crystal	system	functional	remark	IIR per cell (E ⊥ surface) [km/mol]
Q³ α-cristobalite SiO2(101) surface (4.9 SiOH nm⁻²)	band of the O-H stretch of weakly hydrogen-bonded OH bonded to Si (one mode per cell) at the reacting site before the step Al-O-H* + Hf(NMe2)4 → Al-O-Hf(NMe2)3* + HNMe2 (earlier: AlMe3 monomer binds at O-H and loses Me as CH4, then H2O replaces the grafted group's Me with OH, releasing CH4 (twice)), A_cell = 1.6 nm²	PBEsol	not checked against measurements	77